| compound | system | method | remark | ¹⁷O quadrupole coupling C_Q (eQV_zz/h) [MHz] |
|---|---|---|---|---|
| amorphous InGaZnO4 of low density (4.75 g/cm³) | O atom (bonded to 2 In and 2 Zn at 1.90 to 2.20 Å), defect-free, quenched sample 3 | HSE06 on r2SCAN geometries | such values missed their lab check; a learned potential made the glass | 1.38 |